| crystal | case | method | remark | result |
|---|---|---|---|---|
| N₂H₄* → 2 NH₂* step on Mo(321) bearing an adlayer of 3.0 (CH₃)₃CN/nm² | slab cell with a surface area of 1.67 nm² | r2SCAN+rVV10//rev-vdW-DF2 | the same calculation in rev-vdW-DF2 missed its lab check on clean surfaces' barriers; the layer has a lower arrangement that the search missed; the layer rearranges into a higher form than its reference, and a lower one may exist; the search may have missed a lower arrangement of the layer; any barrier to entering the layer is left out | ETS − E(gas-phase reactant) -1.50 eV |
| reaction Ru(cod)(CO)3* → Ru(cyclo[CCH2CH2CHCHCH2CH2CH])(CO)3* + H* on Ru(0001) precovered with 1.3 cod per nm² | 1.59 nm² cell, cod: 1,5-cyclooctadiene | RPBE//rev-vdW-DF2 | only an estimate, as no saddle converged | ETS − E(gas-phase reactant) -0.13 eV; transition-state energy relative to that on the clean surface, both referenced to the gas phase 0.52 eV |
| the reaction Rh(CH2CHCHCH2)(Cp)* → Rh(CH2CHCHCH2)* + (Cp)* on Rh(111) precovered with 12.7 H per nm² | 1.57 nm² cell | r2SCAN+rVV10//rev-vdW-DF2 | the same calculation in rev-vdW-DF2 missed its lab check on clean surfaces' barriers; the slab's lower magnetic state isn't used; the top lies below the separated reactants or products | ETS − E(gas-phase reactant) -2.35 eV; transition-state energy relative to that on the clean surface, both referenced to the gas phase 0.94 eV |